Formula & Symmetry & Functional & Remark & Reciprocal of the direction-averaged inverse hole effective mass [mₑ] \\
\hline
monoclinic C$_{14}$H$_{24}$Si$_2$ & C2/m & r²SCAN+D3(BJ) & doubtful & 2.814 \\